Compound, System, Theory, Remark, Result
polar o-ZrO2 with 3.12% of the cations replaced by Ba and 1.56% of the O sites left vacant as compensation, "(001)-oriented film, ε = +1% (biaxial), one Zr31BaO63 special quasirandom structure, monodomain, x1 along the long cell axis, x3 along P referenced to fluorite", DFT (PBEsol), not checked against measurements, "effective piezoelectric coefficient d33,f of a clamped film along the film normal -5.51 pm/V"
In-substituted wurtzite GaN (16.7% cation-site substitution), "(0001) monodomain film, in-plane biaxial strain +2%, a single quasi-random Ga40In8N48 configuration", DFT-LDA, the same calculation in r2SCAN+rVV10 missed its lab check, "effective piezoelectric coefficient d33,f of a clamped film along the film normal 3.51 pm/V"
wurtzite AlN with Lu on 33.3% of the cation sites, "(0001) film at +1% biaxial strain, one quasi-random Al32Lu16N48 cell, single domain", r2SCAN+rVV10, this method missed its lab check, "effective piezoelectric coefficient d33,f of a clamped film along the film normal 11.48 pm/V"
charge-compensated Al/Ge co-doped polar orthorhombic ZrO2 (Pca2_1) with Al on 12.5% and Ge on 6.25% of cation sites and vacancies on 3.12% of O sites, "zero stress, single Zr26Al4Ge2O62 SQS, single domain, axis 1 ∥ long axis, axis 3 ∥ P (fluorite reference)", DFT-LDA, not checked against measurements; the polar phase is strongly distorted, "film piezoelectric modulus d33,f under substrate clamping, along c -7.80 pm/V"